DFT results

1. HF-modified Si(100) (1.7 HF nm⁻² added to the bare p(2×2) buckled-dimer surface), recoil ejection of H from the surface, PKA: H with 1 H–Si bond to the surface, depth from topmost atom: 0.07 Å, direction: outward normal, cell: 1.18 nm², temperature: 0 K: PBEsol on r²SCAN geometries (remark: the same calculation in r2SCAN missed its lab check on differences between elements' cohesive energies) energy required to fully detach neutral H without re-optimisation of any atomic positions 3.47 eV